Calculated properties

formula & space group & case & functional & remark & result \\
\hline
ordered Al$_{0.75}$Ga$_{0.25}$O & P1 & -2.4% [001] uniaxial strain & SCAN+rVV10 & - & V/N 14.5 Å3/atom \\
SnPbHf2O6 & R3m & - & GGA-PBEsol & doubtful: two programs disagree under PBEsol & Δn (n$_e$ − n$_o$) -0.068 \\
InGaAlBSb4 & I-4 & - & GGA-PBEsol & without LO-TO splitting & ω$_{max}$(Γ) 508 1/cm \\
FrInTe$_2$ & P6$_3$/mmc & - & MS1 & doubtful: it includes the strain energy of another functional's geometry & formation energy per atom -0.59 eV/atom \\